Calculations on Mg11Cd4SnTe16 (I-42m) (temperature: 300) with PET-OMAD, anharmonic (SCPH), on a structure that the potential relaxed and DFT didn't yield a degree of anharmonicity σ at 300 K from SCPH with a machine-learning interatomic potential, neglecting zero-point vibrations of 0.28.